First-principles data

DFT-r2SCAN predicts that Ca2Pt4GaGe3 (space group P-4m2) has a R at λ = 450 nm of 48 %, a R at λ = 550 nm of 61 %, a R at λ = 633 nm of 67 % and a R at λ = 650 nm of 66 %.

r2SCAN+rVV10 gives orthorhombic BaAg$_2$TeSe$_4$ (space group I222) a R at λ = 450 nm of 31 %, a R at λ = 550 nm of 32 %, a R at λ = 633 nm of 38 % and a R at λ = 650 nm of 39 %.

DFT-r2SCAN predicts that cubic Sr$_3$Ir$_4$Al$_4$ (space group I$\bar{4}$3m) has a R at λ = 450 nm of 45 %, a R at λ = 550 nm of 37 %, a R at λ = 633 nm of 53 % and a R at λ = 650 nm of 55 %.

DFT-r2SCAN gives orthorhombic CaLa$_3$O$_4$Se$_3$ (space group Amm2) a R at λ = 450 nm of 26 %, a R at λ = 550 nm of 37 %, a R at λ = 633 nm of 39 % and a R at λ = 650 nm of 38 %.

DFT-r2SCAN predicts that orthorhombic NbMoB (space group Cmcm) has a R at λ = 450 nm of 51 %, a R at λ = 550 nm of 54 %, a R at λ = 633 nm of 55 % and a R at λ = 650 nm of 55 %.

DFT-r2SCAN predicts that rhombohedral LaCu$_2$Al (space group R$\bar{3}$m) has a R at λ = 450 nm of 49 %, a R at λ = 550 nm of 51 %, a R at λ = 633 nm of 64 % and a R at λ = 650 nm of 66 %.

DFT-r2SCAN gives Pd6GaAs (space group P4/mmm) a R at λ = 450 nm of 66 %, a R at λ = 550 nm of 66 %, a R at λ = 633 nm of 66 % and a R at λ = 650 nm of 66 %.

DFT-r2SCAN gives La2RuIrIn4 (space group Amm2) a R at λ = 450 nm of 49 %, a R at λ = 550 nm of 49 %, a R at λ = 633 nm of 49 % and a R at λ = 650 nm of 49 %.

DFT-r2SCAN predicts that Pd3Se4 (space group Fd-3m) has a R at λ = 450 nm of 55 %, a R at λ = 550 nm of 60 %, a R at λ = 633 nm of 61 % and a R at λ = 650 nm of 60 %.

DFT-r2SCAN gives cubic Sc$_2$PdPt (space group Fm$\bar{3}$m) a R at λ = 450 nm of 19 %, a R at λ = 550 nm of 45 %, a R at λ = 633 nm of 60 % and a R at λ = 650 nm of 63 %.

DFT-r2SCAN gives LaScNi2As2 (space group P-3m1) a R at λ = 450 nm of 45 %, a R at λ = 550 nm of 48 %, a R at λ = 633 nm of 45 % and a R at λ = 650 nm of 45 %.

DFT-r2SCAN gives orthorhombic Y$_2$NiPdAl$_4$ (space group Amm2) a R at λ = 450 nm of 51 %, a R at λ = 550 nm of 53 %, a R at λ = 633 nm of 57 % and a R at λ = 650 nm of 58 %.

DFT-r2SCAN predicts that tetragonal Sr$_2$Ni$_4$BiSb$_3$ (space group P$\bar{4}$m2) has a R at λ = 450 nm of 31 %, a R at λ = 550 nm of 35 %, a R at λ = 633 nm of 47 % and a R at λ = 650 nm of 49 %.

DFT-r2SCAN predicts that tetragonal Sr$_2$AlO$_4$ (space group I4/mmm) has a R at λ = 450 nm of 4 %, a R at λ = 550 nm of 16 %, a R at λ = 633 nm of 19 % and a R at λ = 650 nm of 24 %.

DFT-r2SCAN predicts that double perovskite Ba$_2$LuReO$_6$ has a R at λ = 450 nm of 15 %, a R at λ = 550 nm of 11 %, a R at λ = 633 nm of 7 % and a R at λ = 650 nm of 6 %.

DFT-r2SCAN predicts that Ti2NbNi2 (space group P4/mbm) has a R at λ = 450 nm of 56 %, a R at λ = 550 nm of 56 %, a R at λ = 633 nm of 59 % and a R at λ = 650 nm of 58 %.